Simulation summary

a-InGaZnO4 surface at a coverage of 6.9 OH/nm², band of the O-H stretch of OH bonded to Ga (one mode per cell) at the reacting site before the step O-H* + O-SiH2(NEt2)* → (O)2SiH2* + HNEt2 (earlier: SiH2(NEt2)2 binds at O-H and loses NEt2 as HNEt2), cell area 1.2 nm² / r²SCAN+rVV10 (remark: such values missed their lab check in r2SCAN+rVV10; one small patch, and a learned potential made the glass) / harmonic vibrational wavenumber ν̃: 3796 cm⁻¹ / anharmonic wavenumber ν̃_anh (Morse approximation): 3610 cm⁻¹ / harmonic wavenumber after deuteration (H → D): 2763 cm⁻¹
mono-Cl-terminated Si(100)-(2×1) (one Cl bonded to each dimer atom), etch step Cl(g) → Cl (on its neighbour Si), with none of the surface's bonds parted (the first reaction of Cl• near the Si-Si back bond of (*O)(*Si)(*SiCl)SiCl; O inserted in one of its back bonds), 1.18 nm² surface cell / r²SCAN+rVV10 (remark: its electronic state is in doubt; the etchant has already bound at the start; the saddle may be that of another motion) / r(Si-Cl) at the TS, bond formed: 2.51 Å / lower limit of the imaginary vibrational frequency at the transition state: 145 cm⁻¹
a-GaZnO (Ga:Zn = 5:1), O atom (bonded to 3 Ga; 3.02 Å from the defect) (the higher in coupling of 2 such) at an O vacancy with one H 2.0 Å away (charge -1; as H on metal; the missing O was bonded to 3 Ga; the metals nearest to the vacant site are Ga at 1.2 Å, Ga at 1.5 Å, Ga at 2.9 Å, Ga at 3.3 Å and Ga at 3.5 Å) / HSE06 on r²SCAN geometries (remark: such values missed their lab check; a learned potential made the glass; metals trap two of the electrons; includes a lasting rearrangement of the glass) / NQCC C_Q for ¹⁷O: 6.29 MHz
monoclinic hafnium oxide, nearest-neighbor V_O–Sc_Hf pair, on O bonded to 4 Hf at 2.20 Å on average, magnetization 1 μB per cell at charge 0 and 0 μB per cell at charge -1, not the lowest-energy form at charge 0 / HSE06 hybrid DFT / trap level Et − Ev (0/-): 4.00 eV / trap depth Ec − Et (0/-): 1.72 eV
Ge(110) bearing one H per top Ge atom, following adsorption of 2.2 HCl per nm², 1.36 nm² surface cell / r²SCAN+rVV10 (remark: a rebuilt layer, which a real surface needn't reach; from a provisional projection) / mean Cl-Ge ICOHP for added Cl bonded to 1 Ge: -5.80 eV / mean ICOBI per Cl–Ge bond, added Cl with 1 Ge neighbours: 0.83
cubic ordered AlSb0.125As0.875 (space group F-43m, no. 216), Ta_Al, ordered alloy, 16e site, 4 As neighbours at a mean 2.48 Å / r²SCAN with HSE06 band edges (remark: such peaks were too low in GaN) / emission maximum assuming radiative electron capture by a center of charge +1: 0.77 eV
polar orthorhombic (Pca21) ZrO2 with La on 6.25% of the cation sites and H on 3.12% of the anion sites, stress-free, one quasi-random Zr30La2O62H2 cell, lowest unconstrained path found for polarization reversal in 32 formula units / r²SCAN+rVV10 (remark: not checked against measurements) / ferroelectric switching barrier: 36.5 meV per formula unit
hydroxylated α-Al2O3(0001), with 15.3 bridging OH per nm², reaction O-H* + As(NMe2)3 → O-As(NMe2)2* + HNMe2 (first ligand exchange), 1.37 nm² supercell / r²SCAN+rVV10 / calculated energy gap of the unreacted thin slab including surface states: 4.96 eV / calculated band gap of the thin slab at the transition state (surface states included): 3.66 eV / calculated thin-slab Eg including surface states after reaction and desorption of any gaseous byproduct: 4.41 eV
orthorhombic rhodium silicide (space group Pnma, no. 62), La_Rh / r2SCAN meta-GGA (remark: not checked against measurements) / dissolution energy of La with elemental bulk La and Rh as reference states: 3.46 eV
Ru(EtCp)2 adsorbed on Al-terminated RuAl(100) precovered with 6.2 CH3 per nm², surface cell area 1.61 nm² / rev-vdW-DF2 / smallest bond length between C of the adsorbate and Al of the surface: 2.50 Å / maximum C-C bond length within the adsorbate: 1.53 Å / longest Ru-C bond length in the adsorbate: 2.21 Å
tetragonal (P42/nmc) Hf0.5Zr0.5O2 with Ba on 6.25% of the cation sites and W on 6.25% of the cation sites, stress-free, one quasi-random Hf14Zr14Ba2W2O64 cell / DFT-LDA (remark: the same calculation in r2SCAN+rVV10 missed its lab check; the tetragonal cell is distorted, and is tetragonal only on average) / energy referenced to the polar Pca21 structure: -20.0 meV per formula unit
diamond (carbon), Zn_i, charge state +2 / HSE06 (partly with r²SCAN force constants) + T-matrix (remark: not checked against measurements; from a small supercell, whose images affect the defect strongly) / ν_res, lowest resonant scattering frequency of phonons, sharp or broad, from phase shifts: 5.0 THz